Computed values

When the (H_i + V_Si) complex in α-quartz silicon dioxide (P3221) (charge -2, spin 1/2, about C1 symmetry, nucleus: O with 2 Si at 1.60 to 1.81 Å, part of the defect, 2.49 Å from the atom with the most spin) is calculated with r²SCAN on HSE06 geometries, the ¹⁷O quadrupolar coupling constant CQ is -6.31 MHz and the spin density integrated over the atom's Voronoi cell is 0.034 electrons.
We ran r²SCAN on r²SCAN+rVV10 geometries on the reaction Si-O + H2O → Si-OH + H-O of one molecule with one Si-O bond in OSG (SiCOH) with one methyl group per three Si atoms (modeled as Si30C10O55H30) (at one 1.64 Å bond picked for a low transition state, with the attacked Si bonded to 3 O and 1 C, and the leaving O to 2 Si at an angle of 124° to the bond) (remark: the same calculation in r2SCAN+rVV10 missed its lab check on reaction energies; the glass is a bond-switching model) and found that its energy change on reaction, starting from the free gas and the gas-free glass (negative when favoured) is -0.18 eV.
We ran LAK + Boltzmann transport with a constant relaxation time on hafnium silicon telluride (P4/nmm) (r2SCAN structure) (remark: the same calculation in r2SCAN missed its lab check on Hall coefficients for a constant mean free path; without dispersion, so weakly bound layers or chains may lie too far apart; so anisotropic that a polycrystal's value can lie far from the mean) and found that its ordinary Hall coefficient R0 at 295 K in a weak field parallel to a (negative for electron-like carriers) is -0.517 ×10⁻¹⁰ m³/C, its ordinary part of the weak-field Hall coefficient at 295 K for H//c (RH < 0 if electron-like) is 0.867 ×10⁻¹⁰ m³/C and its orientationally averaged weak-field ordinary Hall coefficient at 295 K is -0.056 ×10⁻¹⁰ m³/C.
When the band of the C-O stretch of CO bonded to Mo (the higher in wavenumber of 2 such; one mode per cell) at the reacting site after the step Mo(CO)6 → Mo(CO)5* + CO on (0001) face of beta-Si3N4 carrying 6.0 NH2 sites and 6.0 NH sites per nm² (1.5 nm² cell) is calculated with r²SCAN+rVV10 (remark: the product may have lower forms), the average length of the stretching bonds is 1.151 angstrom and the k∥ (Cartesian, interatomic, along the bond) is 99.5 eV/Å².
We ran r²SCAN-D4//ωB97X-D3(BJ) on the gas-phase reaction Si(CH3)2(N(CH3)2)2 + cyclo[CH2SiH2CH2SiH2] → Si(CH3)2(N(CH3)2)(CH2SiH2CH2SiH2N(CH3)2) (second reactant: a molecular model of a carbosilane ring of two Si; surface modeled: a low-k organosilicate) (remark: not checked against measurements) and found that its enthalpic barrier at 298 K from infinitely separated reactants along the singlet reaction path is 149.8 kJ/mol.
We ran r²SCAN on the nitrogen dangling bond backed by two silicon atoms in the vicinity of the interface between a nitrided SiO2 film and (001)-oriented silicon (1.9 Å into the amorphous SiO2 from interface 2, total charge 0, reaction: N-H + H′2 → N-H′ + HH′) (remark: one path at one site in one model; only H's modes are counted; the same calculation in HSE06 missed its lab check) and found that its ΔE_ZPE‡ (forward, H) is -0.021 eV, its ZPE correction to the forward barrier (D) is -0.015 eV, its ZPE correction to the reverse activation energy (H) is -0.020 eV, its change in reverse barrier height due to zero-point energy, D case is -0.014 eV, its zero-point energy of the products minus that of the reactants, with hydrogen is -0.001 eV and its zero-point energy correction to the reaction energy, with deuterium is -0.001 eV.
We ran r²SCAN-D4//ωB97X-D3(BJ) on O atom loss from gaseous VOF3 to form VF3 (remark: not checked against measurements) and found that its bond strength (BDE, 0 K) is 6.29 eV.
We ran r²SCAN+rVV10//rev-vdW-DF2 on the reaction Ru(acac)* → Ru* + acac* on Ru(0001) (acac: acetylacetonate) (remark: this method puts whole depositions too far uphill) and found that its energy of reaction with all species adsorbed separately is -0.29 eV.
We ran r²SCAN+rVV10 on boron-doped wurtzite GaN (16.7% of cation sites) (stress-free, one quasi-random Ga40B8N48 cell) and found that its density ρ is 5.966 g/cc, its ω_eff,⊥ of the polar phonons (⊥ c) is 582 cm-1 and its c-axis effective polar phonon wavenumber is 522 cm-1.
When the gas-phase dissociative electron attachment e⁻ + SnMe3(tBu) → SnMe3 + tBu⁻ is calculated with B2GP-PLYP-D3(BJ)//ωB97X-D3(BJ) (remark: not checked against measurements), the 0 K thermochemical limit for the reaction is 2.75 eV.
When the etch step (*Si)2SiBr2 + HBr(g) → (*Si)SiBr3 + *SiH (HBr breaking the Si-Si back bond; once the site has reacted with 1 HBr) on (2×1)-reconstructed Si(100) surface with each dimer atom capped by a single H (1.18 nm² cell) is calculated with transition-state theory on HSE06-D3(BJ)//r²SCAN+rVV10 (remark: r2SCAN+rVV10 missed its lab check on barriers), the base-10 logarithm of the reaction rate in s⁻¹ per unoccupied site, starting from the gaseous reactant at 1 Torr and 25 °C is -17.7, the base-10 logarithm of the reaction rate in s⁻¹ per unoccupied site, starting from the gaseous reactant at 1 Torr and 250 °C is -8.8, the base-10 logarithm of the reaction rate in s⁻¹ per unoccupied site, starting from the gaseous reactant at 1 Torr and 600 °C is -4.0, the log10 of the rate constant in s⁻¹ for passage from the adsorbed state through the TS at 25 °C is -12.0 and the log10 of the rate constant in s⁻¹ for passage from the adsorbed state through the TS at 250 °C is -1.8.
When a B_i center in aluminum antimonide is calculated with r²SCAN+rVV10 with HSE06 band edges (remark: a lower state may be missing; the guest may have taken a host atom's site; a charge may not be stable), the 0–0 transition energy for electron capture starting from charge state +1 is 0.92 eV and the relaxation energy for electron capture in charge state +1 is 0.76 eV.